Computed values

At the vdW-DF level, AlGeTe2 [R-3m, rhombohedral] (on the lattice of InGeTe2) (remark: without LO-TO splitting) shows a highest-frequency Γ mode without LO–TO splitting of 175 1/cm.
At the MACE-MPA-0 (machine-learned potential) level, Ti6PdSn2 [P-62m, hexagonal] (remark: without LO-TO splitting) shows a highest-frequency Γ mode without LO–TO splitting of 209 1/cm.